First-principles data

| formula | space group | method | atomic volume [Å³/atom] |
|---|---|---|---|
| niobium molybdenum sulfide (NbMoS4) | C2/m | PBE+D3(BJ) | 17.9 |